| crystal | system | method | remark | result |
|---|---|---|---|---|
| 5-layer stack of WSe2 in AbA BaB AcA CaC AcA stacking | stacking sequence read from the bottom up, capital letters denote anions | rev-vdW-DF2 with spin-orbit coupling | not checked against measurements | zone-center VBM energy with the top-side vacuum level set to zero -5.049 eV; contribution of layer 1 from the bottom to the valence band maximum 2 %; contribution of layer 2 from the bottom to the valence band maximum 17 %; contribution of layer 3 from the bottom to the valence band maximum 39 %; contribution of layer 4 from the bottom to the valence band maximum 34 %; contribution of layer 5 from the bottom to the valence band maximum 8 % |
| 5-layer stack of WS2 in AbA BcB CaC AbA CaC stacking | stacking sequence read from the bottom up, capital letters denote anions | optB86b-vdW | not checked against measurements | valence band edge E<sub>v</sub> relative to the vacuum above the top surface -5.318 eV; conduction band minimum relative to the top vacuum level -4.235 eV |
| a 5-layer stack of MoS2 in AbA BcB AbA BcB CaC stacking | sites lettered from the bottom, anions in capitals | HSE06 on r2SCAN+rVV10 geometries | not checked against measurements | zone-center VBM energy with the top-side vacuum level set to zero -5.819 eV; contribution of layer 1 from the bottom to the valence band maximum 4 %; contribution of layer 2 from the bottom to the valence band maximum 22 %; contribution of layer 3 from the bottom to the valence band maximum 33 %; contribution of layer 4 from the bottom to the valence band maximum 31 %; contribution of layer 5 from the bottom to the valence band maximum 9 % |
| a parallel bilayer of BN in Ab Bc stacking | at -2% biaxial strain, sites lettered from the bottom, anions in capitals | HSE06 on r2SCAN+rVV10 geometries | not checked against measurements | energy of the valence band top at K measured from the vacuum level above -6.434 eV; contribution of layer 1 from the bottom to the valence band maximum 100 %; contribution of layer 2 from the bottom to the valence band maximum 0.00 % |